TiFe$_{2}$Rh, thin film exposing the (110) face, about 8 Å thick, with cobalt in place of the outermost iron | r2SCAN meta-GGA (remark: doubtful) | mean density of states in a window of roughly ±0.2 eV centred on E$_{F}$: 0.644 states/eV per atom | degree of spin polarisation around E$_{F}$: -11.89 % | maximum local spin moment: 3.075 Bohr magnetons
tetragonal ScAuAg (100) (space group No. 129), film thickness 7.0 Å | mTASK | mean density of states in a window of roughly ±0.2 eV centred on E$_{F}$: 0.425 states/eV per atom
triclinic La$_{6}$CN$_{2}$ (space group No. 2) | OFR2 | mean density of states in a window of roughly ±0.2 eV centred on E$_{F}$: 0.871 states/eV per atom
monoclinic HfSbTe$_{4}$ (space group No. 12) | HSE03 | mean density of states in a window of roughly ±0.2 eV centred on E$_{F}$: 0.373 states/eV per atom
rhombohedral IrPt$_{2}$Sn$_{4}$ (10-11) (space group No. 166), film thickness 10.9 Å | DFT (PBEsol) | mean density of states in a window of roughly ±0.2 eV centred on E$_{F}$: 0.471 states/eV per atom
tetragonal HfVGa (100) (space group No. 129), film thickness 5.5 Å | HSE06 hybrid DFT | mean density of states in a window of roughly ±0.2 eV centred on E$_{F}$: 0.692 states/eV per atom
Mg2YPd4Al (space group R-3m), (11-20) surface, 9.0 Å film | r2SCAN meta-GGA | mean density of states in a window of roughly ±0.2 eV centred on E$_{F}$: 0.450 states/eV per atom
cubic MgHfNiZn (space group No. 216) | HISS+SOC | mean density of states in a window of roughly ±0.2 eV centred on E$_{F}$: 0.404 states/eV per atom | ⟨v$_{F}$⟩: 5.462 10⁵ m/s
1T-tantalum carbosulfide, nanosheet, 2-layer-thick film | TM | mean density of states in a window of roughly ±0.2 eV centred on E$_{F}$: 0.277 states/eV per atom
monoclinic Sc$_{6}$Te$_{2}$Se (010) (space group No. 12), film thickness 5.7 Å | vdW-DF-cx | mean density of states in a window of roughly ±0.2 eV centred on E$_{F}$: 1.171 states/eV per atom
tetragonal Ca$_{4}$Au$_{5}$In (110) (space group No. 123), film thickness 5.0 Å | DFT (PBEsol) (remark: doubtful) | mean density of states in a window of roughly ±0.2 eV centred on E$_{F}$: 0.510 states/eV per atom
monoclinic La$_{3}$RuTe (space group No. 12) | HSE06 hybrid DFT | mean density of states in a window of roughly ±0.2 eV centred on E$_{F}$: 0.518 states/eV per atom